DFT results

At the r2SCAN level, the BiGdO4(001) surface (P21/c, #14) (film thickness 7.7 Å) shows a maximum site-projected spin moment of 6.910 μ_B. At the HSE06 level, the (001) surface of InCrO3 (Pnma) (7.7 Å film) (remark: not the ground state) shows a maximum site-projected spin moment of 2.579 μ_B.